gaseous CrO2Cl2 (name: dichlorodioxochromium) was studied in ωB97M-V//ωB97X-D3(BJ) (remark: not checked against measurements; the double hybrid and the other functionals disagree), where its VIE equals 12.01 eV.

gaseous SeCl(OMe) (name: chloro(methoxo)selenium) was studied in ωB97M-V//ωB97X-D3(BJ) (remark: not checked against measurements), where its VIE equals 9.03 eV, its adiabatic ionisation energy equals 8.69 eV, its vertical EA equals 0.05 eV, its EA (adiabatic) equals 1.69 eV and its VDE of the anion equals 3.60 eV.

Within PBE0-D3(BJ)//ωB97X-D3(BJ), gaseous ScCl2(NCO) (name: dichloro(isocyanato)scandium) (remark: not checked against measurements) is found to have a VIE of 10.75 eV, an adiabatic ionisation energy of 10.53 eV, a vertical EA of 1.61 eV, an EA (adiabatic) of 1.87 eV and a VDE of the anion of 2.23 eV.

Within PBE0-D3(BJ)//ωB97X-D3(BJ), gaseous Sb(SiMe3) (name: (trimethylsilyl)antimony) (remark: not checked against measurements) is found to have a VIE of 7.93 eV, an AIE (cation rearranges) of 7.57 eV, a vertical EA of 1.31 eV, an EA (adiabatic) of 1.44 eV and a VDE of the anion of 1.54 eV.

gaseous GaMe2(dmp) (name: (3-dimethylaminopropyl)dimethylgallium) was studied in B2GP-PLYP-D3(BJ)//ωB97X-D3(BJ) (remark: not checked against measurements), where its VIE equals 8.32 eV and its adiabatic ionisation energy equals 7.26 eV.

Within PBE0-D3(BJ)//ωB97X-D3(BJ), gaseous RhCp(C2H4)2 (name: (cyclopentadienyl)bis(ethylene)rhodium) (remark: not checked against measurements) is found to have a VIE of 7.30 eV and an adiabatic ionisation energy of 6.83 eV.

gaseous In(NHMe) (name: (methylamido)indium) was studied in r²SCAN-D4//ωB97X-D3(BJ) (remark: not checked against measurements), where its VIE equals 7.77 eV and its adiabatic ionisation energy equals 7.17 eV.

gaseous RuCp(allyl) (name: (allyl)(cyclopentadienyl)ruthenium) was studied in PBE0-D3(BJ)//ωB97X-D3(BJ) (remark: not checked against measurements), where its VIE equals 6.91 eV, its adiabatic ionisation energy equals 6.63 eV, its vertical EA equals 0.28 eV, its EA (adiabatic) equals 0.65 eV and its VDE of the anion equals 1.02 eV.

Within r²SCAN-D4//ωB97X-D3(BJ), gaseous RuO2I2 (name: diiododioxoruthenium) (remark: not checked against measurements; the double hybrid and the other functionals disagree) is found to have a VIE of 8.96 eV.

gaseous SiH2(NMe3) (name: dihydrido(trimethylamine)silicon) was studied in B2GP-PLYP-D3(BJ)//ωB97X-D3(BJ) (remark: not checked against measurements), where its VIE equals 7.09 eV and its adiabatic ionisation energy equals 6.44 eV.

Within PBE0-D3(BJ)//ωB97X-D3(BJ), gaseous WCp(CO) (name: carbonyl(cyclopentadienyl)tungsten) (remark: not checked against measurements; a ground state's spin is unsure) is found to have a VIE of 7.09 eV, an adiabatic ionisation energy of 6.52 eV and a vertical EA of 0.65 eV.

gaseous ReI2 (name: rhenium diiodide) was studied in B2GP-PLYP-D3(BJ)//ωB97X-D3(BJ) (remark: not checked against measurements; spin-contaminated), where its VIE equals 8.43 eV.

Within PBE0-D3(BJ)//ωB97X-D3(BJ), gaseous TeHPh (name: hydrido(phenyl)tellurium) (remark: not checked against measurements) is found to have a VIE of 8.22 eV and an adiabatic ionisation energy of 7.73 eV.

Within ωB97M-V//ωB97X-D3(BJ), gaseous Rh(MeCp)(C4H6) (name: (butadiene)(methylcyclopentadienyl)rhodium) (remark: not checked against measurements) is found to have a VIE of 7.19 eV and an adiabatic ionisation energy of 6.66 eV.

gaseous Pt(CO)3 (name: tricarbonylplatinum) was studied in ωB97M-V//ωB97X-D3(BJ) (remark: not checked against measurements), where its VIE equals 9.28 eV, its vertical EA equals 0.96 eV, its EA (adiabatic) equals 1.12 eV and its VDE of the anion equals 1.25 eV.

gaseous SnMe(NMe2)2 (name: bis(dimethylamido)(methyl)tin) was studied in ωB97M-V//ωB97X-D3(BJ) (remark: not checked against measurements; spin-contaminated), where its VIE equals 6.77 eV.

gaseous AlMe2(AsH3) (name: (arsine)dimethylaluminium) was studied in ωB97M-V//ωB97X-D3(BJ) (remark: not checked against measurements), where its VIE equals 5.95 eV, its adiabatic ionisation energy equals 5.13 eV, its vertical EA equals 0.35 eV, its EA (adiabatic) equals 0.80 eV and its VDE of the anion equals 1.03 eV.

Within PBE0-D3(BJ)//ωB97X-D3(BJ), gaseous RhI2 (name: rhodium diiodide) (remark: not checked against measurements; a ground state's spin is unsure) is found to have a VIE of 8.84 eV, an AIE (cation rearranges) of 8.79 eV and an EA (adiabatic) of 3.40 eV.

Within CCSD(T)//ωB97X-D3(BJ), gaseous IrF (name: iridium monofluoride) (remark: not checked against measurements; includes a large, rough spin-orbit shift) is found to have a VIE of 9.40 eV, an adiabatic ionisation energy of 9.38 eV, a vertical EA of 1.75 eV, an EA (adiabatic) of 1.91 eV and a VDE of the anion of 2.14 eV.

Within PBE0-D3(BJ)//ωB97X-D3(BJ), gaseous CH3Br (name: bromomethane) is found to have a VIE of 10.38 eV and an adiabatic ionisation energy of 10.27 eV.

gaseous LaCl2Br (name: bromodichlorolanthanum) was studied in B2GP-PLYP-D3(BJ)//ωB97X-D3(BJ), where its VIE equals 10.58 eV.

gaseous InH2(hmds) (name: (bis(trimethylsilyl)amido)dihydridoindium) was studied in PBE0-D3(BJ)//ωB97X-D3(BJ) (remark: not checked against measurements), where its VIE equals 8.00 eV, its adiabatic ionisation energy equals 7.51 eV, its EA (adiabatic) equals 0.87 eV and its VDE of the anion equals 1.83 eV.

Within B2GP-PLYP-D3(BJ)//ωB97X-D3(BJ), gaseous Sc(SH) (name: (sulfanyl)scandium) (remark: not checked against measurements; a ground state's spin is unsure) is found to have a VIE of 6.35 eV, an adiabatic ionisation energy of 6.36 eV, a vertical EA of 0.90 eV and an EA (adiabatic) of 1.04 eV.

Within ωB97M-V//ωB97X-D3(BJ), gaseous ZnFBr (name: bromofluorozinc) is found to have a VIE of 11.23 eV.